DFT results

DFT (r2SCAN) gives a lead-on-aluminum substitution (14-fold site) in PtNi2Al3 in No. 123 (1 out of 12) a lattice constant a of 2.989 Å, a lattice constant c of 8.793 Å, a mean distance from the doped site to its 14 nearest neighbours of 2.789 Å and a change in volume per atom of 3.639 %.
r2SCAN+rVV10 predicts that a gallium-on-zinc substitution in ScCo2ZnGe2 in No. 164 (1 out of 6) has a substitution energy of -0.09 eV.
DFT-PBEsol gives PdFe2CoNi in No. 99 a lattice constant a of 2.745 Å, a lattice constant c of 15.62 Å, a density of 9.472 g/cm³, a mean distance to the nearest neighbour of 2.453 Å and a mean distance from Fe to its 8 nearest neighbours of 2.446 Å.
optB88-vdW gives a niobium-on-molybdenum substitution in Bi2MoO6 in No. 136 (1 out of 4) a computed widest gap near the Fermi level of 0.870 eV and a computed gap between filled and empty levels of 0.000 eV. As measured, undoped Bi2MoO6 (Pca21) has an optical gap of 2.68 eV (powder, from absorption edge, UV-vis diffuse reflectance).
hybrid DFT (HSE06) predicts that the (100) surface of InP in P42/mnm (10.8 Å film) has an electron affinity of 3.85 eV. Measurements on InP (F-43m) find an electron affinity of 4.3 eV ((100) face, cleaned and annealed surface, UV photoemission).
DFT (r2SCAN) predicts that a neutral iridium vacancy (site 2 of 3) in K3Ir2O6 in No. 148 (44-atom simulation cell) has a mean outward shift of the defect site's first shell of neighbours of 0.335 Å and a largest shift of a host atom of 0.361 Å.
hybrid DFT (HSE06) predicts that Ga2Al3As2Sb3 in No. 160 has a computed widest gap near the Fermi level of 0.473 eV and a computed gap between filled and empty levels of 0.473 eV.
DFT-PBEsol gives a strontium-on-barium substitution in BaIrCu in No. 12 (1 out of 12) a density of states within about 0.4 eV of the Fermi level of 0.514 states/eV per atom.
hybrid DFT (HSE06) predicts that a RhCoAl2(110) slab in No. 225 (t_film = 16.4 Å) (remark: doubtful: it includes the strain energy of another functional's geometry) has a surface energy of 2.18 J/m2.
DFT-PBEsol predicts that the (010) surface of Mg2Au3Cu in Cmmm (20.2 Å film) has a work function of 4.35 eV.
DFT-PBEsol predicts that TiWMo4Cr2C8 in No. 42 has a volume of 9.7 Å³/atom.
rVV10 predicts that a nanosheet of Zr2Se3Te in No. 12 (1-layer-thick film) has a computed band gap of 0.00 eV.